Computed values

DFT-HSE06 run on ordered Mg0.2Zn0.8Se (P3m1) finished: heat of formation = -0.97 eV atom⁻¹
DFT-r2SCAN run on MgAlSiP3 (C222) finished: heat of formation = -0.54 eV atom⁻¹
r2SCAN+rVV10 run on ZnCN2 (I-42d) finished: heat of formation = -0.17 eV atom⁻¹
r2SCAN+U run on V2NiO6 (P21/c) finished: heat of formation = -2.08 eV atom⁻¹
DFT-r2SCAN run on Sn4Pt4HfLu3 (P-43m) finished: heat of formation = -1.10 eV atom⁻¹
r2SCAN+rVV10 run on PtTe6 (R-3) finished: heat of formation = -0.12 eV atom⁻¹
DFT-PBEsol run on RhHf4N2 (I4/mmm) finished: heat of formation = -1.32 eV atom⁻¹
DFT-PBEsol run on Zr4C3 (C2/m) finished: heat of formation = -0.86 eV atom⁻¹